Simulation summary

[PBEsol + Kubo-Greenwood] Cu (Fm-3m, #225), random distribution of Mo on the Cu sublattice, defect-to-lattice-site ratio 12.0:100, initial spin moments aligned parallel, no thermal displacements, directional average, majority and minority spin channels as parallel resistors (remark: spin mixing could raise it; relaxed without spin): residual electrical resistivity = 135 μΩ·cm, residual resistivity per unit defect concentration = 11 μΩ cm per % of sites